| compound | symmetry | system | functional | static dielectric constant |
|---|---|---|---|---|
| trigonal ordered MgSe0.25Te0.75 | P3m1 | +1% biaxial strain in the (0001) plane, other dimensions held | DFT (PBE) | 8 |